Calculated properties

Crystal & Space group & Case & Functional & Remark & Result \\
\hline
CoRhTi4 & P4/mmm & (110) surface plane, 8.5 Å slab & r2SCAN & - & DOS within ~0.2 eV of EF 0.854 states/eV per atom; spin polarisation near the Fermi level 5.25 %; largest atomic spin magnetic moment 1.359 Bohr magnetons \\
Ga5NiPdSr & Imm2 & (010) surface plane, 7.1 Å slab & HSE12s & - & DOS within ~0.2 eV of EF 0.453 states/eV per atom \\
SnAuBa & P-6m2 & (11-20) surface plane, 9.8 Å slab & HSE06 & - & DOS within ~0.2 eV of EF 0.430 states/eV per atom \\
Au4PdCa5 & P4/mmm & (110) surface plane, 10.0 Å slab & PBEsol & - & DOS within ~0.2 eV of EF 0.597 states/eV per atom \\
VNbTi2O8 & Imm2 & (100) surface plane, 9.8 Å slab & r2SCAN & - & DOS within ~0.2 eV of EF 0.180 states/eV per atom; spin polarisation near the Fermi level 95.19 %; largest atomic spin magnetic moment 1.937 Bohr magnetons \\
RuIrCo3 & Imm2 & (010) surface, 3.5 Å film & HSE06 & doubtful: the cells may be in different spin or electronic states, so their differences needn't come from the stated change & DOS within ~0.2 eV of EF 0.433 states/eV per atom; spin polarisation near the Fermi level 2.44 %; largest atomic spin magnetic moment 2.149 Bohr magnetons \\
Al3Au2RhZrHf2 & Amm2 & (010) surface plane, 17.4 Å slab & r2SCAN & - & DOS within ~0.2 eV of EF 0.468 states/eV per atom \\
ZrScN2 & R-3m & (11-20) surface plane, 9.6 Å slab & PBEsol & doubtful & DOS within ~0.2 eV of EF 0.409 states/eV per atom \\
AuCu4 & I4/mmm & (101) surface, 10.7 Å film & MS0 & - & DOS within ~0.2 eV of EF 0.313 states/eV per atom \\
Sn2InPd8 & Immm & (001) surface plane, 18.2 Å slab & HSEsol & doubtful & DOS within ~0.2 eV of EF 0.259 states/eV per atom \\
Pd5PtGeSi2 & Amm2 & - & r2SCAN+SOC & - & DOS within ~0.2 eV of EF 0.199 states/eV per atom \\
Al5CuNi3Ir & P4mm & (110) surface plane, 6.2 Å slab & r2SCAN+rVV10 & - & DOS within ~0.2 eV of EF 0.435 states/eV per atom \\
AlB2 (aluminum diboride) & P6/mmm & (10-11) surface plane, 18.3 Å slab & optB88-vdW & - & DOS within ~0.2 eV of EF 0.096 states/eV per atom \\
CoHf3Ge2 & Pnma & (100) surface plane, 15.8 Å slab & optB88-vdW & - & DOS within ~0.2 eV of EF 0.712 states/eV per atom \\
MnTa3 & P4/mmm & - & r2SCAN & - & DOS within ~0.2 eV of EF 0.595 states/eV per atom; average vF 5.935 10⁵ m/s \\
Al4CoIr5 & - & (110)-oriented slab, t ≈ 8 Å, outermost Co atoms replaced with Cu & HISS & - & DOS within ~0.2 eV of EF 0.288 states/eV per atom; spin polarisation near the Fermi level 14.47 %; largest atomic spin magnetic moment 2.524 Bohr magnetons \\
SnPd2Y & - & (110)-oriented slab, t ≈ 7 Å, outermost Pd atoms replaced with Au & rev-vdW-DF2 & - & DOS within ~0.2 eV of EF 0.441 states/eV per atom \\
AuPt2 & P-3m1 & (0001) surface plane, 7.0 Å slab & r2SCAN+SOC & doubtful & DOS within ~0.2 eV of EF 1.023 states/eV per atom \\
Rh5Fe4Mg & P4/mmm & - & r2SCAN & - & DOS within ~0.2 eV of EF 0.453 states/eV per atom; spin polarisation near the Fermi level -65.20 %; Hill shear modulus 97.64 GPa; Young's modulus (Voigt–Reuss–Hill average) 249.6 GPa; C11 297.0 GPa; C12 144.8 GPa \\
V4NiGa & Cmmm & - & HISS+SOC & - & DOS within ~0.2 eV of EF 0.501 states/eV per atom \\
UAu2Al2 & Cmme & (110) surface, 4.3 Å film & PBEsol & not the ground state & DOS within ~0.2 eV of EF 1.912 states/eV per atom; spin polarisation near the Fermi level 58.17 % \\
ZrAu2 & - & (110) film, about 10 Å thick & PBEsol & - & DOS within ~0.2 eV of EF 0.483 states/eV per atom \\
Au2Ni & I4/mmm & - & LDA & - & DOS within ~0.2 eV of EF 0.874 states/eV per atom; average vF 3.548 10⁵ m/s \\
NbYN2 & Pnma & (100) surface plane, 14.0 Å slab & vdW-DF3-opt2 & - & DOS within ~0.2 eV of EF 0.352 states/eV per atom \\